Computed values

Mg2HgZn2Se5 (I-4m2), at 1.5 GPa
functional: DFT (PBEsol)
remark: without LO-TO splitting
highest optical phonon frequency at Γ: 338 1/cm

ZnHfN2 (I-42d)
functional: r2SCAN meta-GGA
E$_{f}$: -1.09 eV per atom

Cu$_{4}$GeS$_{4}$SiTe$_{2}$ (Cm, monoclinic)
functional: r2SCAN meta-GGA
atomic volume: 20.5 Å³ per atom

Br$_{4}$Cs$_{2}$I$_{2}$MgSr (I4/mmm, tetragonal), on the lattice of Cs2CaMgI2Br4
functional: DFT (PBEsol)
minimum optical phonon frequency ω$_{min}$ at the Γ point (imaginary modes negative): -35.08 1/cm
direction-averaged optical dielectric constant: 3.474
static refractive index n(0) averaged over directions: 1.864
n$_{e}$ − n$_{o}$: 0.034